Computed values

Task: estimate the r2SCAN+rVV10 result for one NO molecule in SiO2 with an amorphous structure (remark: not checked against measurements; a learned potential made the glass; the search can miss sites where the gas takes an electron or reacts).
Answer: barrier to permeation (highest point of the easiest path through the glass, relative to the free gas, median over 5 cells) 0.50 eV, barrier to permeation with zero-point energy (highest point of the easiest path through the glass, relative to the free gas, median over 5 cells) 0.55 eV, barrier to diffusion (highest point of the easiest path through the glass, relative to the lowest site, median over 5 cells) 0.86 eV and barrier to diffusion with zero-point energy (highest point of the easiest path through the glass, relative to the lowest site, median over 5 cells) 0.87 eV